{"formula": "MoCl(OH)3(H2O)2⁻ (aq)", "case": "octahedral, S = 3/2", "xc": "ωB97M-V/SMD//B3LYP-D4 with no outer waters", "remark": "a structure keeps a stray imaginary mode", "WBI of the Mo-Cl bond": 0.43, "minimum molybdenum–hydroxide Wiberg bond index": 0.54, "greatest Wiberg bond index from Mo to a hydroxido ligand": 0.59, "Mo–O(water) Wiberg bond order": 0.24}